Calculated properties

Zn₂CdMg₃Te₆ (#1), Sb replacing Te (Sb_Te) (site 5 of 6), 1-in-24 replacement by DD-RSH-CAM => theoretical largest gap near EF 1.290 eV, theoretical energy gap between occupied and unoccupied states 0.997 eV, M_tot per cell 1 Bohr magnetons, largest atomic spin magnetic moment 0.386 Bohr magnetons